Simulation summary

According to RPBE on rescaled rev-vdW-DF2 geometries, near-surface diffusion of O deeper into Al/Ru-terminated RuAl(110) (initial state: most stable subsurface site down to 2.15 Å, final state: most stable site 2.15–4.3 Å deep, moving atom: the most weakly adsorbed of 4 O per cell (5.3 nm⁻²), others remain adsorbed) (remark: not checked against measurements) has a zero-point-exclusive overall barrier height of 1.61 eV.
According to RPBE//r²SCAN+rVV10, the reaction O-In(NMe2)2* + H2O → O-In(NMe2)(OH)* + HNMe2 (co-reactant's ligand exchange; following O-H* + In(NMe2)3 → O-In(NMe2)2* + HNMe2; the grafted In is bonded to one O and two OH of the surface) on hydroxylated β-Ga2O3(010) surface (5.8 terminal OH nm⁻², 5.8 bridging OH nm⁻²) (in-plane supercell area 1.37 nm²) (remark: r2SCAN+rVV10 missed its lab check on barriers; a barrierless path may exist; a higher saddle may lie on the way; other bonds change too; the path ends above the lowest product, and the step's own rise may be far lower; the saddle covers only a later part of the step) has an overall energy barrier including desorption (largest rise from any state to a later one) of 0.05 eV.
According to HSE06-D3(BJ)//r²SCAN+rVV10 with a ωB97M-V cluster correction, the etch step (*O)2SiF2 + HCl(g) + NH3(g) → (*O)SiClF2 + *OH + NH3(g) (HCl breaking the Si-O back bond, with NH3 as the proton's relay) on low-quartz SiO2 (0001) surface covered with geminal silanols at 9.7 OH groups per nm² (A_cell = 1.44 nm²) (remark: r2SCAN+rVV10 missed its lab check on barriers; a better way to the gas may need less; a higher saddle may lie on the way; a proton is already shared or passed in the adsorbed state; the saddle covers only a later part of the step) has an overall energy barrier (largest increase from any state to a subsequent one, including desorption) of 2.15 eV.
According to BEEF-vdW on rescaled rev-vdW-DF2 geometries, outward diffusion of N at the Pt(111) surface (the most weakly bound atom of an adsorbed layer of 10.6 N atoms/nm² (5 per cell), with the others left on the surface, from its most stable site 2.15 to 4.3 Å deep to that up to 2.15 Å deep) (remark: not checked against measurements) has a zero-point-exclusive overall barrier height of 1.74 eV.
According to rev-vdW-DF2, F in-diffusion at Si-terminated TaSi2(10-12) (initial state: most stable surface site, final state: most stable subsurface site down to 2.15 Å, moving atom: the most weakly adsorbed of 10 F per cell (9.8 nm⁻²), others remain adsorbed) (remark: not checked against measurements; the layer reconstructs the surface, and other reconstructions may be lower; metastable, as a structure with a displaced host atom lies lower; a lower minimum on the outer side makes the barrier from there higher; the saddle leads to a state with another adatom moved) has a zero-point-exclusive overall barrier height of 3.17 eV, a change in the energy barrier on including zero-point energy of -0.01 eV and a pre-exp. factor (300 °C) of 4.7e+12 s⁻¹.
According to RPBE//r²SCAN+rVV10, the reaction O-H* + In(acac)3 → O-In(acac)2* + Hacac (first ligand exchange) on hydroxylated wurtzite ZnO(0001), with 5.6 bridging OH per nm² (1.08 nm² cell) (remark: r2SCAN+rVV10 missed its lab check on barriers; a higher saddle may lie on the way; the polar slab has an unscreened field) has an overall energy barrier including desorption (largest rise from any state to a later one) of 1.70 eV.
At the r²SCAN+rVV10 level, the ligand transfer F* + B(OCH3)3 → OCH3* + BF(OCH3)2, which hands OCH3 to a top Hf atom (originally bonded to 5 F and 3 O) on fluorinated (-111) surface of monoclinic HfO2 with 18.3 F atoms per nm² (1.31 nm² slab cell) (remark: this method missed its lab check on barriers; a higher saddle may lie on the way; other bonds change too; the barrier may be largely the molecule's release from another site; the product has a lower form; the starting site has a lower form; the surface is metastable, as it has a lower form) shows an overall barrier including desorption (largest rise from any state to a later one) of 1.06 eV.
According to RPBE//r²SCAN+rVV10, the etch step (*Ge)2(*GeH)GeH + Br(g) → (*Ge)2(*GeH)Ge• + HBr(g) (Br• taking H) on Ge(100)-(2×1), with one H on each dimer atom (1.28 nm² cell) (remark: r2SCAN+rVV10 missed its lab check on barriers; no saddle was found; semilocal DFT tends to lower or remove radicals' barriers; the barrier from the intact adsorbed state is unknown; the path is probably at a poor site) has an overall energy barrier (largest increase from any state to a subsequent one, including desorption) of 0.00 eV.
At the rev-vdW-DF2 level, outward migration of carbon at the Rh(211) stepped surface (carbon at 1.4 atoms per nm², moving from its lowest energy minimum at depths of 2.15 to 4.3 Å to its lowest at depths up to 2.15 Å) (remark: this method missed its lab check) shows a zero-point-exclusive overall barrier height of 1.62 eV, a change in the energy barrier on including zero-point energy of -0.01 eV and a pre-exp. factor (300 °C) of 7.2e+12 s⁻¹.
At the rev-vdW-DF2//r²SCAN+rVV10 level, the etch step *YF2 + *O + HF(g) + H2O(g) → *YF2-F + *O-H + H2O(g) (HF splitting its H-F bond over YF2 and O, with H2O as the proton's relay) on bixbyite Y2O3(111) with a fluorinated surface holding 9.3 F per nm² (r(Y–O) 2.20, 2.22, 2.28 and 2.33 Å, r(Y–F) 2.29 and 2.38 Å in the initial state, 1.94 nm² cell) (remark: not checked against measurements; no saddle was found; the barrier from the intact adsorbed state is unknown; the surface has many forms, and lower ones may exist) shows an overall energy barrier (largest increase from any state to a subsequent one, including desorption) of 0.56 eV.
At the rev-vdW-DF2 level, hydrogen in-diffusion at Ru(10-10) (initial state: most stable subsurface site down to 2.15 Å, final state: most stable site 2.15–4.3 Å deep, moving atom: the most weakly adsorbed of 10 H per cell (14.4 nm⁻²), others remain adsorbed) (remark: not checked against measurements) shows a zero-point-exclusive overall barrier height of 0.69 eV, a change in the energy barrier on including zero-point energy of 0.06 eV and a pre-exp. factor (300 °C) of 8.7e+12 s⁻¹.
At the r²SCAN+rVV10 level, the etch step (*Ge)2(*SiH)Ge• + Br2(g) → (*Ge)2(*SiH)GeBr + Br(g) (the dangling bond taking Br from Br2) on H/Si0.5Ge0.5(100)-(2×1) at a coverage of one H on each dimer atom (A_cell = 1.22 nm²) (remark: this method missed its lab check on barriers; a higher saddle may lie on the way; no saddle was found; one random arrangement of the alloy; other bonds change too; semilocal DFT tends to lower or remove radicals' barriers; the by-product is still bonded) shows an overall energy barrier (largest increase from any state to a subsequent one, including desorption) of 1.07 eV.